DFT results

Calculations on Mo₂Ta₃W (101) in #123 (d_slab = 9.1 Å) with r2SCAN+SOC yield a work function Φ of 3.8 eV.
Calculations on Ge₃In₈O₄Si in #5 with OFR2 yield a calculated band-gap energy of 0.0 eV.
Calculations on AlB₂InP₄ in #25 with EV93 yield a calculated maximum gap around the Fermi energy of 0.715 eV and a calculated energy of the lowest unoccupied state relative to the highest occupied state of 0.715 eV.
With PET-OMat-S (machine-learned potential), we obtain for CoPt in #129 (remark: without LO-TO splitting) a top zone-centre optical mode of 238 1/cm.
Calculations on CeO (001) in #225 (d_slab = 7.4 Å) with HSE03 yield a work function Φ of 2.1 eV.
Calculations on MgY2Rh in P4/mmm with N12 yield a near-Fermi-level density of states (DOS, window half-width ≈ 0.4 eV) of 0.799 states/eV per atom.
Calculations on Si substituting for Al (next to 1 Ag, 6 Al and 5 Cu) in Ag3Cu2Al5 in Cm (1 in 15) with r2SCAN yield a near-Fermi-level density of states (DOS, window half-width ≈ 0.4 eV) of 0.248 states/eV per atom.
Calculations on Fe₂LaSi (112̄0) in #160 (d_slab = 3.9 Å) with mBEEF (remark: doubtful) yield a work function Φ of 3.9 eV.
With r2SCAN, we obtain for Ti5Co4Cu in P4/mmm an a-axis length of 3.007 Å, a c lattice constant of 14.99 Å, a density ρ of 6.599 g/cm^3, a mean distance to the closest neighbouring atom of 2.594 Å and a shortest interatomic distance d_min of 2.586 Å.
With RS-DDH, we obtain for the Na(Sr) defect in Bi₂O₆PdSr in #146 (1/4 substitution) (remark: doubtful) a calculated maximum gap around the Fermi energy of 1.095 eV.
Calculations on the (11-20) surface of RhPt3 in R-3m (8.2 Å film) with HSE12s yield a work function Φ of 5.3 eV.
Calculations on Au₂BaSSe₃Sn in #1 with r2SCAN yield a V/N of 29 Å³/atom.